Computed values

Compound & Space group & Case & Method & Result \\
\hline
orthorhombic Mg3Al13 & Amm2, no. 38 & neutral Al monovacancy (site 7 of 7), 32-atom cell, Mg-rich & PET-OMat-S (machine-learned potential) & formation energy 0.65 eV \\
rhombohedral LiCrSe2 (11-20) & R-3m, no. 166 & 14.6 Å film & HSE06 & magnetic moment 0.75 μB/atom \\
monoclinic Pb3S2Se & Cm, no. 8 & neutral Pb monovacancy (site 4 of 6), 36-atom cell, from the pure elements & r2SCAN & formation energy 2.06 eV \\
monoclinic In2AlBSb4 (010) & Cm, no. 8 & 6.4 Å film & r2SCAN & density of states within about 0.2 eV of the Fermi level 0.205 states/eV per atom \\
tetragonal Zr5C2N3 (110) & I4/mmm, no. 139 & 9.2 Å film & HSE06 & density of states within about 0.2 eV of the Fermi level 0.172 states/eV per atom \\
Ag4Al3 & Cm & (010) surface, 4.4 Å film & r2SCAN+D3(BJ) & work function 4.45 eV \\
Pb2CdSeTe2 & P3m1 & (11-20) surface, 8.7 Å film & r2SCAN & surface energy 0.20 J/m2 \\
LuSeO3F & P21/m & - & HSE06 & computed widest gap near the Fermi level 5.542 eV; computed gap between filled and empty levels 5.542 eV \\